Calculations on monoclinic BiGe2Sb3Te8 (Cm) with HSE06 yield a calculated E_g of 0.00 eV.

With GW (G₀W₀@PBE), we obtain for LaAlP2 (P3m1) a calculated E_g of 1.09 eV.